DFT results

PBEsol run on Hf5In2N3 in R-3m finished: enthalpy of formation = -1.33 eV/atom
rev-vdW-DF2 run on trigonal AlGa2N3 in P-3m1 finished: enthalpy of formation = -0.43 eV/atom